| crystal | symmetry | functional | result | experimental value |
|---|---|---|---|---|
| triclinic Ba₄Ti₄(CN₂)F₂₂ | P1̄, no. 2 | r2SCANh | electronic part of the relative permittivity (εel) 2.69; min. optical phonon freq. (Γ point) 33 1/cm; maximum zone-center phonon frequency with LO-TO splitting 2243 1/cm | - |
| Gd2Si2O7 | C2/m | HSE06, on the structure from r2SCAN | electronic part of the relative permittivity (εel) 3.03 | - |
| trigonal CsYHf₂O₆ (cesium yttrium hafnium oxide) | P3̄1m, no. 162 | r2SCAN0 | electronic part of the relative permittivity (εel) 2.76; min. optical phonon freq. (Γ point) -5 1/cm; maximum zone-center phonon frequency with LO-TO splitting 645 1/cm | - |
| monoclinic CsHgF₄ (cesium mercury fluoride) | C2/c, no. 15 | HSE06, on the structure from r2SCAN+rVV10 | electronic part of the relative permittivity (εel) 2.92 | - |
| orthorhombic Zn₃Ru₈Te₁₉ (zinc ruthenium telluride) | Pmn2₁, no. 31 | r²SCAN | electronic part of the relative permittivity (εel) 15.57 | - |
| Sr2ThSi2O8 | R-3m | r²SCAN | electronic part of the relative permittivity (εel) 3.54 | - |
| keatite (SiO₂) | P4₃2₁2, no. 96 | r²SCAN | electronic part of the relative permittivity (εel) 2.27; min. optical phonon freq. (Γ point) 14 1/cm; maximum zone-center phonon frequency with LO-TO splitting 1285 1/cm | SiO2 (phase not stated): electronic permittivity = 2.3 (square of refractive index) |
| tetragonal CsReO₄ (cesium rhenium oxide) | I4₁/a, no. 88 | PBE0 | electronic part of the relative permittivity (εel) 2.41; min. optical phonon freq. (Γ point) 34 1/cm; maximum zone-center phonon frequency with LO-TO splitting 1031 1/cm | - |
| triclinic Rb₃As₄OCl₆F₇ | P1, no. 1 | HSE | electronic part of the relative permittivity (εel) 2.31; min. optical phonon freq. (Γ point) 17 1/cm; maximum zone-center phonon frequency with LO-TO splitting 812 1/cm | - |
| monoclinic HfW₂O₈ (hafnium tungsten oxide) | C2/c, no. 15 | r2SCANh | electronic part of the relative permittivity (εel) 4.27; min. optical phonon freq. (Γ point) 60 1/cm; maximum zone-center phonon frequency with LO-TO splitting 1008 1/cm | - |
| alpha-Bi2O2(SeO3) | Aem2 | r²SCAN | electronic part of the relative permittivity (εel) 4.78 | - |
| tetragonal ErReO₅ (erbium rhenium oxide) | I4̄, no. 82 | PBE0 | electronic part of the relative permittivity (εel) 2.56; min. optical phonon freq. (Γ point) 36 1/cm; maximum zone-center phonon frequency with LO-TO splitting 1069 1/cm | - |